DFT-LDA predicts that the (11-20) surface plane of RuIr [P-6m2] (film 8.1 angstroms in thickness) (remark: doubtful: it includes the strain energy of another functional's geometry) has a surface energy per unit area of 3.94 J m⁻².
GGA-PBEsol gives the (100) surface of CsCuCl2Br [Cmcm] (14.5 Å film) a surface energy per unit area of 0.15 J m⁻².
r2SCAN meta-GGA gives the (100) surface of TiMoN [Imma] (4.1 Å film) a surface energy per unit area of 2.10 J m⁻².
revPBE predicts that the (010) surface plane of FeNiB2 [Pmn21] (film 5.1 angstroms in thickness) (remark: doubtful: it includes the strain energy of another functional's geometry) has a surface energy per unit area of 2.40 J m⁻².
GGA-PBE predicts that the (100) surface plane of HfO2 [Pca21] (film 7.8 angstroms in thickness) (remark: doubtful: it includes the strain energy of another functional's geometry) has a surface energy per unit area of 1.24 J m⁻².
GGA-PBE gives the (10-10) surface plane of NaSrP [P-62m] (film 20.0 angstroms in thickness) a surface energy per unit area of 0.68 J m⁻².
GGA-PBE predicts that the (001) surface plane of IrPd2NiGe2 [P-4m2] (film 19.3 angstroms in thickness) has a surface energy per unit area of 1.17 J m⁻².
PET-MAD-S 1.6 (machine-learned potential) predicts that the (110) surface plane of zinc-blende AlAs [F-43m] (film 12.2 angstroms in thickness) has a surface energy per unit area of 0.83 J m⁻².